a face-centered cubic random alloy of composition Ag0.75Cu0.25 was studied in r2SCAN, where its lattice parameter a equals 3.992 Å, its mean nearest-neighbour Ag-Ag distance equals 2.854 Å, its average Ag-Cu nearest-neighbor distance equals 2.794 Å and its mean nearest-neighbour Cu-Cu distance equals 2.741 Å.
BH3 adsorbed on bare C54-TiSi2(001) (coverage 0.64 per nm², intact) was studied in optB88-vdW (remark: may include a relaxation of the slab itself; the thin slab distorts; the surface is metastable, as it has a lower form; a bond of the surface opens), where its shortest B(adsorbate)-Si(surface) bond length equals 2.01 Å.
Within optB88-vdW//rev-vdW-DF2, Ta(CH3)3* dissociation to Ta(CH3)2* + CH3* on TaSi2(10-12)-Si (remark: this method puts whole depositions too far uphill; the surface itself rearranges) is found to have an energy change of the surface reaction, each species adsorbed on its own of -0.48 eV.
Within PBE0-D3(BJ)/SMD//B3LYP-D4, the oxidation of the In–N bond in the InN cluster model In(OH)2(H2O)-NH2 by Br2 in aqueous solution (3 additional explicit water molecules, 1 M etchant, stepwise oxidation) (remark: this method missed its lab check; no saddle was found, so a constrained structure stands in for it; in ωB97M-V/SMD it lies below a neighboring minimum, so is no barrier from that side; includes the metal's uptake of water; the metal may hold too few waters) is found to have a G(TS2) − G(separated reactants) for the Br–Br bond-breaking step at 25 °C of 12.9 kJ/mol.
gaseous GaH3(NMe3) (name: trihydrido(trimethylamine)gallium) was studied in B2GP-PLYP-D3(BJ)//ωB97X-D3(BJ) (remark: not checked against measurements; the ion is at best metastable; a dipole-bound anion wouldn't show in this basis), where its adiabatic electron affinity (optimised anion fragmented but still loosely held together) equals -0.75 eV.
Within LDA, polar orthorhombic (Pca21) HfO2 with Ba on 3.12% of the cation sites and compensating vacancies on 1.56% of the O sites ((111) film at +2% biaxial strain, one quasi-random Hf31BaO63 cell, uniform polarization reversal with oxygen crossing the cation planes, through Pbcm) (remark: not checked against measurements) is found to have an energy barrier for polarization reversal of 167.7 meV per formula unit, a ΔE between final and initial polarization states, E_final − E_initial, with dopants kept on their original sites of 2.5 meV per formula unit and a half of the polarisation reversal 2P_s along the c-axis of 67.7 μC/cm².
Within r2SCAN + T-matrix and Boltzmann transport, nitrogen incorporated on the oxygen sublattice (N(O)) in cubic diindium trioxide (Q = +3 e, N_unpaired = 2, off-site relaxation of N, free-carrier scattering omitted) (remark: this method missed its lab check on dopants that give free carriers; the defect's scattering is probably a little low; leaves out scattering by the defect's spin or reorientation; rough, as it's largely extrapolated to long waves; rough, as an atom is too loosely held to be harmonic) is found to have a lattice thermal conductivity κL (300 K, 1e21 defects/cm³) of 4.02 W/mK.
Within PBE0-D3(BJ)//ωB97X-D3(BJ), the gas-phase dissociation Ta(O)Me2 → TaMe2 + O (remark: not checked against measurements) is found to have an energy required to break the bond at T = 0 K of 8.20 eV.
calcium-doped Hf0.5Zr0.5O2, monoclinic P21/c polymorph, 9.38% cation-site substitution, 4.69% of O sites vacant as compensation (fully relaxed Zr15Hf14Ca3O61 supercell, one special quasi-random structure) was studied in HSE06 (remark: not checked against measurements), where its shortest lattice parameter of the pseudocubic cell equals 5.174 Å, its middle pseudocubic lattice parameter equals 5.184 Å and its largest of the three pseudocubic cell lengths equals 5.325 Å.
Within B2GP-PLYP-D3(BJ)//ωB97X-D3(BJ), the gas-phase dissociation SiH2(NEt2)2 → SiH2(NEt2) + NEt2 (remark: not checked against measurements) is found to have an energy required to break the bond at T = 0 K of 3.94 eV.
Within LAK + Landauer transport, Al impurity at the bcc Mo Σ9 (221)[1-10] symmetric tilt GB (Mo-site substitution, solute areal density 3.36 nm⁻²) (remark: the same calculation in r2SCAN missed its lab check on pure metals' clean boundaries; may not be converged) is found to have a segregation-induced change in GB specific resistance of 0.313 fΩ m², an area-specific resistance of 1.26 fΩ m², an average reflection probability R of 59.1 % and a Landauer conductance per unit cross-sectional area of 0.4702 ×10¹⁵ S/m².
the reaction H2* → 2 H* on Al-terminated θ-CuAl2(001) precovered with 8.2 CH3 per nm² (1.46 nm² cell) was studied in optB88-vdW//rev-vdW-DF2 (remark: not checked against measurements), where its energy change of the surface reaction, each species adsorbed on its own equals -0.38 eV.
Within DD-RSH-CAM, tantalum incorporated on the tellurium sublattice (Ta(Te)) in α-tellurium(IV) oxide [P41212] (remark: this method missed its lab check) is found to have a most positive stable charge state of 1 e and a q_min (lowest stable charge state) of -1 e.
Within harmonic transition-state theory on r2SCAN+rVV10//rev-vdW-DF2, the reaction Al(N(CH3)2)(C2H5)2* → Al(N(CH3)2)(C2H5)* + C2H5* on Al/Sc-terminated Al3Sc(111) (remark: the same calculation in rev-vdW-DF2 missed its lab check on barriers) is found to have a lg(k_fwd/s⁻¹) at 200 °C of 7.8, a lg(k_fwd/s⁻¹) at 300 °C of 8.7, a lg(k_fwd/s⁻¹) at 400 °C of 9.3, a lg(k_rev/s⁻¹) at 300 °C, site-normalised, unit coverages of 6.1 and a common logarithm of the reaction probability per molecule striking the surface from the gas at 300 °C of 0.0.
Within RPBE on r2SCAN geometries, an extra Ru atom in amorphous TaN (relaxed from the largest voids, mean over sites) (remark: the same calculation in r2SCAN missed its lab check; a learned potential made the glass; some hops end in hardly any well; single hops understate the barrier to diffusion) is found to have a min Em (single hop) of 1.46 eV and a transition-state solution energy for the easiest hop, relative to bulk ruthenium of 2.34 eV.
Within PBE0-D3(BJ)/SMD//B3LYP-D4, the aqueous cleavage of the Si-N bond of Si(NH2)(OH)2-NHSiH3 (a cluster model of silicon nitride) by HF (3 further explicit waters, etchant at 1 mol/L, associative path) (remark: this method missed its lab check; in ωB97M-V/SMD it lies below a neighboring minimum, so is no barrier from that side) is found to have a Gibbs free energy change from the isolated reactants to the second transition state (hydrogen transfer) at 25 °C of 7.5 kJ/mol and a ΔG‡ of TS3 (step with 2 H transfers) with respect to the separated reactants at 25 °C of 8.5 kJ/mol.
Within rev-vdW-DF2, Rh(CH2CHCH)(CO)2* on Rh(111) (remark: this method missed its lab check) is found to have a formation energy ΔEf with respect to solid rhodium and gaseous CH4, H2O and H2 of 4.74 eV.
Within r2SCAN-D4//ωB97X-D3(BJ), gaseous TaH (name: tantalum monohydride) (remark: not checked against measurements) is found to have an anion vertical detachment energy of 0.82 eV.
hydroxylated wurtzite ZnO(0001) (5.6 bridging OH per nm²) with adsorbed H2 (adsorbed as the whole molecule, 0.92 per square nanometre) was studied in r2SCAN+rVV10 (remark: not checked against measurements; the slab has an unscreened polarization field), where its E_slab+ads − E_slab − E_ads,free equals -0.10 eV.
a two-atom system of uncharged Ga and Bi in free space (lowest state found, V(r)/(Z_1Z_2e²/4πε_0r)) was studied in scalar-relativistic r2SCAN (remark: not checked against measurements), where its interatomic screening function at 0.8 Å separation equals 0.0123, its interatomic screening function at 0.9 Å separation equals 0.00848 and its interatomic screening function at 1 Å separation equals 0.00580.
The reaction C4H10O3P* + H2O → BuPO3H2 + OH* at a full inhibitor layer of butylphosphonic acid (bound by BuPO3H2 → PC4H10O3* + ½ H2; 5.4 per nm²) on clean (111) surface of copper (cell footprint 1.48 nm², gas pressure set to 10 Pa) was studied in transition-state theory on rev-vdW-DF2//r2SCAN+rVV10 (remark: r2SCAN+rVV10 missed its lab check on layers' densities and losses; includes a rearrangement of the surface; other bonds change too), where its common logarithm of the net per-site reaction rate in s⁻¹ at 150 °C, competition from other reactions ignored equals -8.6, its common logarithm of the net per-site reaction rate in s⁻¹ at 250 °C, competition from other reactions ignored equals -6.1, its common logarithm of the net per-site reaction rate in s⁻¹ at 350 °C, competition from other reactions ignored equals -4.9 and its common logarithm of the net per-site reaction rate in s⁻¹ at 450 °C, competition from other reactions ignored equals -4.1.
Hf0.5Zr0.5O2 (Pca2₁) (in-plane lattice fixed to the polar phase's (001) plane at +2% biaxial strain, most stable orientation of this phase, one Hf16Zr16O64 special quasirandom structure) was studied in LDA (remark: not checked against measurements), where its energy referenced to the polar Pca21 film equals -10.4 meV per formula unit.
Within B2GP-PLYP-D3(BJ)//ωB97X-D3(BJ), the reaction InH3(C2H4)(g) + e⁻ → InH2(C2H4)⁺(g) + H(g) + 2e⁻ (remark: not checked against measurements) is found to have a thermodynamic energy threshold E_thr at 0 K of 8.98 eV.
Within LAK on r2SCAN geometries, Sb-doped SiGe (F-43m, 2.2×10²⁰ cm⁻³, 0.926% of Si sites substituted) (chemically ordered alloy, periodic neutral impurities, r2SCAN lattice of the undoped host, spin-orbit coupling neglected) (remark: not checked against measurements) is found to have a Fermi level relative to the conduction band minimum of 0.102 eV.